Simulation summary

Task: estimate the PBEsol ΔSCF on r2SCAN+rVV10 geometries result for an N atom (bonded to H and 2 C, and to Ru of the surface) of intact adsorbed HNMe2 on clean (110) surface of RuAl (coverage 1.00 per nm²) (remark: its lab check passed, but had no case like this).
Answer: core-level N 1s binding energy (from the Fermi level, calibrated to one measured line) 400.14 eV

Q: What does r2SCAN ΔSCF on r2SCAN+rVV10 geometries give for a surface N atom (bonded to 3 Si; 2.9 Å below the surface's top heavy atom; one of 12 alike) of (0001) face of beta-Si<sub>3</sub>N<sub>4</sub> bearing 6.0 NH<sub>2</sub> and 6.0 NH species per square nanometre (remark: its lab check passed, but had no case like this)?
A: The core-level N 1s binding energy (from the vacuum level, calibrated to one measured line) is 400.64 eV.

Task: estimate the PBEsol ΔSCF on r2SCAN+rVV10 geometries result for an N atom (in C8H25N4Zr; bonded to 2 C and Zr, and to Hf of the surface) of reacted Zr(NMe2)4 (turned into C8H25N4Zr (with H from the slab, on Hf and O)) on non-crystalline HfO<sub>2</sub> carrying 6.7 OH per nm² of surface (coverage 0.84 per nm²) (remark: its lab check passed, but had no case like this; one small patch, and a learned potential made the glass; other products may be lower).
Answer: core-level N 1s binding energy (from the vacuum level of the adsorbate-free surface, calibrated to one measured line) 402.55 eV

Q: What does PBEsol ΔSCF on r2SCAN+rVV10 geometries give for an N atom (in C2H6N; bonded to 2 C, and to Si of the surface; N-C 1.48 to 1.49 Å, N-surface Si 1.82 Å) of reacted Sn(NMe2)4 (split into C4H12Cl2N2Sn (with Cl2 from the slab, with no bond to the surface) and 2 × C2H6N (on Si)) on 2×1-reconstructed Si(100) slab with both atoms of every dimer singly Cl-terminated (coverage 0.85 per nm²) (remark: its lab check passed, but had no case like this; other products may be lower)?
A: The core-level N 1s binding energy (from the vacuum level of the adsorbate-free surface, calibrated to one measured line) is 404.16 eV.

Task: estimate the r2SCAN ΔSCF on r2SCAN+rVV10 geometries result for an N atom (in C16H41HfN4; bonded to 2 C and Hf; N-C 1.45 to 1.46 Å, N-Hf 2.03 Å; one of 2 alike) of reacted Hf(NEt2)4 (turned into C16H41HfN4 (with H from the slab, on O)) on hydroxylated α-cristobalite SiO<sub>2</sub>(101) (single silanols, 4.9 OH/nm²) (coverage 0.61 per nm²) (remark: its lab check passed, but had no case like this; other products may be lower).
Answer: core-level N 1s binding energy (from the vacuum level of the adsorbate-free surface, calibrated to one measured line) 402.38 eV

Task: estimate the r2SCAN ΔSCF on r2SCAN+rVV10 geometries result for an N atom (bonded to 2 H, and to 2 Ru of the surface) of intact adsorbed NH2 on Ru(0001) slab with an ordered (2×2) overlayer of O adatoms in threefold hcp positions (¼ monolayer) (coverage 0.99 per nm²).
Answer: core-level N 1s binding energy (from the Fermi level, calibrated to one measured line) 397.89 eV

Q: What does PBEsol ΔSCF on r2SCAN+rVV10 geometries give for a surface N atom (bonded to 2 H and Al, and to Al of the adsorbate; donating 2 H bonds to N; level with the adsorbate-free surface's top heavy atom) beside the adsorbed product of the step N-AlMe2* + NH3 → N-AlMe(NH2)* + CH4 (earlier: AlMe3 monomer binds at N-H and loses Me as CH4) on (NH<sub>2</sub> + H)/AlN(10-10) (one Al-NH<sub>2</sub> bond per top Al, one N-H bond per top N) (coverage 1.08 per nm²) (remark: its lab check passed, but had no case like this; the product may have lower forms)?
A: The core-level N 1s binding energy (from the vacuum level of the adsorbate-free surface, calibrated to one measured line) is 402.60 eV and the core-level N 1s binding-energy shift (relative to the substrate's own line) is 1.66 eV.

Task: estimate the RPBE ΔSCF on r2SCAN+rVV10 geometries result for an N atom (bonded to 2 C and Hf) of intact adsorbed Hf(NMe2)4 on bare Mo(110) (coverage 0.89 per nm²) (remark: its lab check passed, but had no case like this; the hole is probably overscreened in this small cell; a charge-transfer final state, so the main line may lie higher).
Answer: core-level N 1s binding energy (from the Fermi level, calibrated to one measured line) 398.29 eV

Q: What does HSE06 ΔSCF on r2SCAN+rVV10 geometries give for an N atom (bonded to 2 C and Hf, and to Zn of the surface) of intact adsorbed HfCp(NMe2)3 on bare a-InGaZnO<sub>4</sub> (coverage 0.86 per nm²) (remark: its lab check passed, but had no case like this; one small patch, and a learned potential made the glass)?
A: The core-level N 1s binding energy (from the vacuum level of the adsorbate-free surface, calibrated to one measured line) is 404.37 eV.

Q: What does PBEsol ΔSCF on r2SCAN geometries give for the mean line of the regular N atoms inside the electrode in a stack of O-enriched TiN(001)/monoclinic HfO<sub>2</sub>(010)/TiN(001) heterostructure (O excess of 7.5 nm⁻²) (remark: one small model of the interface)?
A: The core-level N 1s binding energy (from the Fermi level, calibrated to one measured line) is 397.29 eV.

Task: estimate the HSE06 ΔSCF on r2SCAN+rVV10 geometries result for an N atom (bonded to 2 H and N; donating an H bond to O) of intact adsorbed N2H4 on amorphous Al2O3 with 7.2 OH per nm² (coverage 0.90 per nm²) (remark: one small patch, and a learned potential made the glass; the surface is metastable, as it has a lower form).
Answer: core-level N 1s binding energy (from the vacuum level of the adsorbate-free surface, calibrated to one measured line) 406.32 eV